Computed values

We ran r2SCAN molecular dynamics on the recoil ejection of OH from the surface of rearranged form of bare monoclinic HfO2(001), then modified (added HCl: 0.9 per nm²) (one run with OH recoiling as a unit at an initial 7.646 eV along the outward normal, bound to the surface by 2 O–Hf bonds, its O starting 0.94 Å below the uppermost atom, 1.06 nm² supercell at 0 K) and found that its normal translational energy of OH at t = 5.94 fs is 6.39 eV, its normal translational energy of OH at t = 12.77 fs is 4.31 eV, its normal translational energy of OH at t = 21.07 fs is 2.67 eV, its normal translational energy of OH at t = 30.07 fs is 1.68 eV, its normal translational energy of OH at t = 43.57 fs is 1.14 eV and its normal translational energy of OH at t = 57.02 fs is 0.93 eV.